At the MACE-MPA-0 (machine-learned potential) level, CuRb2Cl3 (#139) shows a lowest optical phonon at the zone centre (negative if imaginary) of -85.91 cm⁻¹. According to PBEsol, Cu2GeS2Te (#44) has a lowest optical phonon at the zone centre (negative if imaginary) of 65.08 cm⁻¹. At the SevenNet-l3i5 (machine-learned potential) level, Co3PtCu3 (R3m) shows a lowest optical phonon at the zone centre (negative if imaginary) of 42.43 cm⁻¹. According to SevenNet-0 (machine-learned potential), ordered Hf2.5Zr0.5N (#5) has a lowest optical phonon at the zone centre (negative if imaginary) of 67.69 cm⁻¹. At the PBEsol level, BiCaPO6 (#149) shows a lowest optical phonon at the zone centre (negative if imaginary) of 109.3 cm⁻¹, a mean electronic relative permittivity of 4.532 and a long-wavelength refractive index (mean over directions) of 2.129. According to MEAM (force field), Ni5Mn4 (#139) (remark: not the ground state) has a lowest optical phonon at the zone centre (negative if imaginary) of 158.3 cm⁻¹. At the r²SCAN level, V2C (#164) (at the lattice parameters of Ta2C) shows a lowest optical phonon at the zone centre (negative if imaginary) of 161.4 cm⁻¹. At the PBEsol level, NbHf2Si2Ge (#65) shows a lowest optical phonon at the zone centre (negative if imaginary) of 23.83 cm⁻¹. According to PBEsol, In2Ca3As4 (#12) has a lowest optical phonon at the zone centre (negative if imaginary) of 24.59 cm⁻¹. At the GAM level, PbRuNbLi (#216) shows a lowest optical phonon at the zone centre (negative if imaginary) of 163.7 cm⁻¹ and a birefringence (extraordinary less ordinary index) of 0.000. According to LDA, MoP (#194) (biaxially strained by +1% in the (0001) plane) has a lowest optical phonon at the zone centre (negative if imaginary) of 180.6 cm⁻¹. According to PBEsol, RbZnInCl6 (P312) has a lowest optical phonon at the zone centre (negative if imaginary) of 59.77 cm⁻¹. At the rVV10 level, Xe (#194) (P = 1.5 GPa) shows a lowest optical phonon at the zone centre (negative if imaginary) of 34.47 cm⁻¹. At the PET-OMat-S (machine-learned potential) level, U2Cu4P5 (I4/mmm) shows a lowest optical phonon at the zone centre (negative if imaginary) of 61.32 cm⁻¹. At the PET-OMAD-S (machine-learned potential) level, Ga6PdBa (#123) shows a lowest optical phonon at the zone centre (negative if imaginary) of 55.65 cm⁻¹. At the PET-OMat-S (machine-learned potential) level, Pd2Cu7La3 (#166) shows a lowest optical phonon at the zone centre (negative if imaginary) of 49.30 cm⁻¹. According to PBEsol, Sn4Co2Pd (#12) has a lowest optical phonon at the zone centre (negative if imaginary) of 94.42 cm⁻¹. At the LC-ωPBE level, CrSrLi2O4 (#121) shows a lowest optical phonon at the zone centre (negative if imaginary) of 176.1 cm⁻¹. At the PET-OMat-S (machine-learned potential) level, Ni3Mn3Fe (#160) shows a lowest optical phonon at the zone centre (negative if imaginary) of 67.61 cm⁻¹. At the GFN1-xTB (tight binding) level, an atomically thin sheet of TiS2 (in-plane ε_xx = ε_yy = +1%) shows a lowest optical phonon at the zone centre (negative if imaginary) of 188.2 cm⁻¹. According to EAM (force field), CoPt5 (P4/mmm) has a lowest optical phonon at the zone centre (negative if imaginary) of 55.94 cm⁻¹. According to PET-OMat-S (machine-learned potential), Pt2YSi (#194) has a lowest optical phonon at the zone centre (negative if imaginary) of 63.98 cm⁻¹. At the rVV10 level, PtWS3Se (#156) shows a lowest optical phonon at the zone centre (negative if imaginary) of 28.16 cm⁻¹. According to rev-vdW-DF2, ordered Mo0.75W0.25Te2 (#44) has a lowest optical phonon at the zone centre (negative if imaginary) of 21.72 cm⁻¹.